Crystal; Space group; System; Functional; Work function [eV]
Al₃MnSc₂(12-32) slab; R-3m, #166; -; r²SCAN; 3.84
Fe₃NiZr₂(11-20) slab; P6₃/mmc, #194; -; r²SCAN; 4.06
Ge₃Pr₃Sm₂(1 2 1) slab; P4/m, #83; -; r²SCAN; 2.73
Ni₂SnZr₂(1 0 0) slab; P4₂/mnm, #136; spin-restricted; r²SCAN; 3.62
IrYZn(0 0 1) slab; Pnma, #62; -; r²SCAN; 2.96
Lu₂Mg₃Pb₃(0001) slab; P6₃/mcm, #193; -; r²SCAN; 3.25
Ti₂W(01-11) slab; P-3m1, #164; -; r²SCAN; 4.50
CN₆Ti₄(0 1 5) slab; Immm, #71; -; r²SCAN; 3.89
As₃C₁₄Cs₂(0 0 1) slab; P-1, #2; -; r2SCAN+rVV10; 3.63
YAu3; Pmmn; (100) surface; r²SCAN; 4.14
Hf2BN; P63/mmc; (10-13) surface; r²SCAN; 3.76
N₄O₂Zr₉(11-22) slab; P-3c1, #165; -; r²SCAN; 3.49
BaGe₃Sr(1 3 1) slab; Cmcm, #63; -; r²SCAN; 3.20
Ba₆RuSn₂(1 1 0) slab; Fm-3m, #225; -; r2SCAN+rVV10; 2.18
ReW₃Zr₂(10-17) slab; R-3m, #166; -; LDA; 4.12
YCo4B4; P42/nmc; (110) surface; r²SCAN; 3.19
cubic chromium(III) nitride(1 0 0) slab; -; -; r2SCAN+rVV10; 3.61
Re₂TiW(2 1 1) slab; Fm-3m, #225; -; PBEsol; 4.26
Fe₃Te₄(2 1 1) slab; Fd-3m, #227; -; r²SCAN; 4.99
BIn₂Pd₆(1 1 1) slab; Fm-3m, #225; -; r²SCAN; 4.83
Ag₃Pd(2 1 3) slab; I4/mmm, #139; -; r²SCAN; 4.38
H₂InRuTh(10-12) slab; P6₃/mmc, #194; alternate slab termination; PBEsol; 3.73
LaNiSn₂(1 3 1) slab; Cmcm, #63; spin-restricted; r²SCAN; 3.85
Co₂Nb₂NiSi₃Ti(1 0 0) slab; P2₁/c, #14; spin-restricted; r²SCAN; 4.58